Computed values

Q: What does r²SCAN give for the (010) surface of AgMg2GaS4 (Pmn21)?
A: The surface energy is 0.53 J/m².

Q: What does r2SCAN, with independent particles give for NiIr3O6 (P2/m)?
A: The film's extinction coefficient k at 365 nm is 0.92 and the film's refractive index n at 365 nm is 2.72.

Task: estimate the r²SCAN result for the (102) surface of Nb4NiSi (P4/mcc) (no spin).
Answer: surface energy 2.68 J/m²

Q: What does Boltzmann equation in PET-MAD, on a structure that the potential relaxed and DFT didn't give for alpha-Bi2O3 (P21/c) (temperature: 300, grain: 20)?
A: The share of the lattice thermal conductivity that is tunnelling between modes at 300 K by the Boltzmann equation in a learned potential is 22.75 %, the share of the heat-carrying phonons' scattering that is by four-phonon collisions at 300 K by the Boltzmann equation in a learned potential is 9.2 %, the free path beyond which half of the heat is carried at 300 K by the Boltzmann equation in a learned potential is 13.3 nm, the lattice thermal conductivity along a at 300 K by the Boltzmann equation in a learned potential is 1.86 W/(m K), the lattice thermal conductivity along b at 300 K by the Boltzmann equation in a learned potential is 1.40 W/(m K) and the lattice thermal conductivity along c at 300 K by the Boltzmann equation in a learned potential is 1.87 W/(m K).

Task: estimate the Boltzmann equation in the hybrid HSE06 result for Mg2ZnTe3 (Cc).
Answer: ratio of the best direction's lattice thermal conductivity to the worst's at 300 K by the Boltzmann equation in HSE06 1.12, lattice thermal conductivity in its worst direction at 300 K by the Boltzmann equation in HSE06 10.19 W/(m K), mean width of the phonons, as a share of their frequency, in HSE06 at 300 K 0.9 % and mean lattice thermal conductivity at 300 K by the Boltzmann equation in HSE06 10.67 W/(m K)

Task: estimate the r2SCAN, from the Fermi surface result for AcPt3 (Pm-3m).
Answer: mean plasma frequency 5.01 eV

Q: What does HSEsol give for Cd3BeTe4 (I-42m)?
A: The static permittivity is 9.8.

Task: estimate the PBEsol result for HfTa2N (P4/nmm).
Answer: net moment 0.00 μB per atom

Q: What does r2SCANh give for Zr3TiO8 (I-42m)?
A: The energy of formation is -3.65 eV per atom.

Q: What does r2SCAN+rVV10 give for LaAu3In4 (P4/mmm)?
A: The bulk modulus is 90 GPa.

Task: estimate the r²SCAN result for Fe3NiAs4 (Pm).
Answer: volume 14.0 Å³ per atom

Task: estimate the Boltzmann equation in r2SCAN result for MgAl2SiN4 (I-42m).
Answer: share of the lattice thermal conductivity that is tunnelling between modes at 300 K by the Boltzmann equation in r2SCAN 0.15 %, ratio of the best direction's lattice thermal conductivity to the worst's at 300 K by the Boltzmann equation in r2SCAN 1.06, lattice thermal conductivity in its worst direction at 300 K by the Boltzmann equation in r2SCAN 119.09 W/(m K), mean width of the phonons, as a share of their frequency, at 300 K by the Boltzmann equation in r2SCAN 0.23 % and mean lattice thermal conductivity in r2SCAN at 300 K 124.0 W/(m K)

Task: estimate the r²SCAN result for TmSc(BO3)2 (R-3).
Answer: lattice thermal conductivity in its best direction at 300 K by the Boltzmann equation in r2SCAN 9.25 W/(m K)

Task: estimate the r²SCAN result for MgZn3O4 (P-43m).
Answer: density 5.00 g/cm³, energy above competing phases 37 meV/atom and cohesive energy 4.10 eV/atom

Q: What does r²SCAN give for MgSc2O4 (Fd-3m)?
A: The lattice thermal conductivity along a at 300 K by the Boltzmann equation in r2SCAN is 23.13 W/(m K), the lattice thermal conductivity along b at 300 K by the Boltzmann equation in r2SCAN is 23.13 W/(m K), the lattice thermal conductivity along c at 300 K by the Boltzmann equation in r2SCAN is 23.13 W/(m K), the free path beyond which half of the heat is carried at 300 K by the Boltzmann equation in r2SCAN is 113.8 nm, the mean lattice thermal conductivity with one isotope of each element at 300 K by the Boltzmann equation in r2SCAN is 23.30 W/(m K) and the share of the heat-carrying phonons' scattering that is by four-phonon collisions at 300 K by the Boltzmann equation in r2SCAN is 3.3 %.

Q: What does G0W0 from r2SCAN (with r2SCAN's spin-orbit coupling added) give for PtGeTe (P213)?
A: The calculated least direct gap by G0W0 with spin-orbit coupling is 0.91 eV and the calculated excess of the least direct gap over the band gap by G0W0 with spin-orbit coupling is 0.26 eV.

Task: estimate the vdW-DF3-opt2 result for Mg4ZnO5 (C2/m).
Answer: net moment 0.00 μB per atom

Q: What does PBEsol, on the structure from r2SCAN+U give for rhombohedral BiFeO3 (R3c)?
A: The electronic permittivity in PBEsol is 12.59.

Task: estimate the linear response in r2SCAN result for Y5ZnS4 (I4/m).
Answer: electron-phonon coupling λ 0.24

Task: estimate the r2SCAN+rVV10, for the best-conducting or the mean polarisation result for Bi4InSe7 (P-3m1).
Answer: photon energy at which transitions between bands give an ε2 of 1 for the best-conducting or the mean polarisation 0.36 eV

Task: estimate the an optimally tuned hybrid (PBE-based) result for Cu2InAlSe3S (P1).
Answer: tuned share of exact exchange at short range 26.1 % and spread of the Wannier function that it's tuned on 4.30 Å²

Task: estimate the r2SCAN with independent particles and HSE06's gap result for Tl3SbBr6 (P21/c).
Answer: spread of the onset of absorption between polarisations 0.31 eV, electronic permittivity by independent particles 5.23, limiting solar efficiency of a film 500 nm thick 12.9 % and absorption coefficient at 589 nm 0.00 per μm

Q: What does an optimally tuned hybrid with spin-orbit coupling give for sulvanite-type Cu3TaTe4?
A: The calculated band gap is 1.82 eV.

Q: What does r²SCAN give for AuSi(201) (Pnma)?
A: The surface energy is 0.71 J/m².